Formula & System & Method & Remark & Result \\
\hline
Si(110) with a monolayer of H (one on each outermost Si atom) & etch step (*Si)(*SiH)2SiF + HF(g) + H2O(g) → (*SiH)2SiF2 + *SiH + H2O(g) (HF breaking the Si-Si back bond, with H2O as the proton's relay), computational cell spanning 1.25 nm² in the surface plane & rev-vdW-DF2//r2SCAN+rVV10 & r2SCAN+rVV10 missed its lab check on barriers; a higher saddle may lie on the way; the saddle covers only part of the step & activation barrier relative to the adsorbed reactants 1.55 eV; transition-state energy relative to the separated reactants 0.76 eV; reverse barrier from the adsorbed products 1.87 eV \\
amorphous SiO2 film surface with an areal OH density of 4.1/nm² & reaction O-[C4H12NSi]* + Hf(OiPr)4 → O-Hf(OiPr)3* + [C4H12NSi]OiPr (Hf(OiPr)4 = tetraisopropoxohafnium) at a full inhibitor layer of bis(dimethylamino)dimethylsilane (bound by SiMe2(NMe2)2 + H* → SiC4H12N* + C2H7N; 2.1 per nm²), less one molecule per cell,, cell footprint 1.45 nm² & HSE06-D3(BJ)//r2SCAN+rVV10 & not checked against measurements; an unconfirmed saddle; crowded by its periodic images; one patch of a glass that a learned potential made; the reference layer relaxed to a lower form; the slab has a lower form & activation energy from the adsorbed state 1.89 eV \\